[DFT-HSE06] GaAlSb2 [P-4m2], Mo_i center, ordered phase of the alloy: minimum Mo–Ga interatomic distance in charge state +2 = 2.70 Å, minimum Mo–Ga interatomic distance in charge state +1 = 2.67 Å, minimum Mo–Ga interatomic distance in charge state 0 = 2.62 Å